gadolinium chromate(V) in #141, (110)-oriented surface, 7.6 Å film | HSE06 | magnetic moment per atom: 1.33 μB per atom
CoPd, (101̄0)-cut slab, about 9 Å thick ({211} on the underlying cubic axes), with Ir for the outermost Pd | PBEsol | magnetic moment per atom: 1.03 μB per atom
CaMnSb₂ in #129, (100)-oriented surface, 8.6 Å film | HSE06 (remark: not the ground state) | magnetic moment per atom: 1.02 μB per atom
Cs₄RhO₄ in #87, (100)-oriented surface, 8.6 Å film | HSE06 (remark: not the ground state) | magnetic moment per atom: 0.33 μB per atom
molybdenum dioxide in #225, (110)-oriented surface, 8.7 Å film | r2SCAN+D3(BJ)-ATM | magnetic moment per atom: 0.67 μB per atom
Ru3Co4Ag in P1 | HSE06 | magnetic moment per atom: 1.20 μB per atom
KPrS₂ in #166 | r2SCAN (remark: doubtful: the cell isn't fully relaxed) | magnetic moment per atom: 0.50 μB per atom
MoCoNi in #156, (112̄0)-oriented surface, 6.5 Å film | PBEsol | magnetic moment per atom: 0.34 μB per atom